According to LAK with a full core hole on r²SCAN geometries, an O atom (neighbours Ga at 1.89 Å (which has 5 O), In at 2.16 Å (5 O), In at 2.26 Å (5 O), In at 2.26 Å (6 O)) in amorphous InGaZnO4 with a low mass density of 5.24 g cm⁻³ (defect-free quenched configuration #6, spectral broadening 1 eV, measured ZnO peak used as the energy calibration standard) (remark: such values missed their lab check; a learned potential made the glass) has an onset of the O K-edge absorption (where the cross-section reaches 0.25 Mb) of 532.07 eV, a centroid of the O K-edge absorption (over 528 to 548 eV) of 538.33 eV, a peak energy of the O K-edge absorption (1st of 2 peaks) of 534.6 eV and a peak energy of the O K-edge absorption (2nd of 2 peaks) of 537.1 eV.
According to rev-vdW-DF2, the band of the O-H stretch of hydrogen-bonded OH bonded to Si (one mode per cell) at the reacting site after the step O-H* + O-Si(nPr)Cl2* → (O)2Si(nPr)Cl* + HCl (earlier: Si(nPr)Cl3 binds at O-H and loses Cl as HCl) on a-SiO2 with 4.1 surface OH sites per nm² (1.5 nm² supercell) (remark: one small patch, and a learned potential made the glass; the product may have lower forms) has a mean length of the stretching bonds of 0.981 Å.
At the G0W0@ωB97X-D3(BJ)//ωB97X-D3(BJ) level, gaseous GaCl2(NiPr2) (name: dichloro(diisopropylamido)gallium) (remark: not checked against measurements) shows a binding energy of occupied level 26 (counted from the highest, with levels of like energy grouped) of 27.2 eV and a binding energy of occupied level 27 (counted from the highest, with levels of like energy grouped) of 28.2 eV.
According to detailed balance with unit sticking on r²SCAN+rVV10//rev-vdW-DF2, cyclo[CH2CHCHCH2CHCHCHCH] adsorbed on Rh(100) (remark: the same calculation in rev-vdW-DF2 missed its lab check on binding energies) has a log10 of the desorption rate constant in s⁻¹ (200 °C) of -27.2, a log10 of the desorption rate constant in s⁻¹ (300 °C) of -19.2 and a log10 of the desorption rate constant in s⁻¹ (400 °C) of -13.6.
According to r²SCAN on HSE06 geometries, a pair made of tin on a lattice site and gold on a lattice site in silicon-I (charge 0, spin 1/2, about Cs symmetry, nucleus: Si with 4 Si at 2.32 to 2.36 Å, 4.7 Å from the atom with the most spin, mean of 2 alike) has a net spin on the atom (in its Voronoi cell) of 0.019 electrons.
According to LAK on r²SCAN geometries, an O atom (bonded to 2 In, 1 Ga and 1 Zn; 2.62 Å from the defect) at an O vacancy (charge 0; the missing O was bonded to 1 In, 1 Ga and 1 Zn; nearest metals Zn at 1.5 Å, Ga at 1.7 Å, In at 2.5 Å, In at 3.1 Å and Ga at 3.4 Å) in amorphous In-Ga-Zn oxide (In:Ga:Zn = 3:2:1) (remark: such values missed their lab check; a learned potential made the glass) has a quadrupole coupling C_Q of ¹⁷O of -2.32 MHz.
According to DFT-PBEsol, the band of the antisymmetric deformation of CH3 bonded to C (4 modes per cell) at the reacting site after the step ZnEt2 → ZnEt* + Et* on pristine Ru(0001) slab (1.0 nm² supercell) (remark: such values missed their lab check in r2SCAN+rVV10; the product may have lower forms) has a harmonic wavenumber (intensity-weighted mean) of 1397 cm-1.
At the transition-state theory with Eckart tunneling on ωB97M-V//ωB97X-D3(BJ) level, the protolytic elimination of HCl from GeCl3OH + H2O to form GeCl2(OH)2 in the gas phase (remark: this method missed its lab check on rates) shows a log10 of the rate constant in cm³ molecule⁻¹ s⁻¹ (100 °C, high-pressure limit) of -24.2, a log10 of the rate constant in cm³ molecule⁻¹ s⁻¹ (200 °C, high-pressure limit) of -22.1, a log10 of the rate constant in cm³ molecule⁻¹ s⁻¹ (300 °C, high-pressure limit) of -20.7 and a log10 of the rate constant in cm³ molecule⁻¹ s⁻¹ (400 °C, high-pressure limit) of -19.7.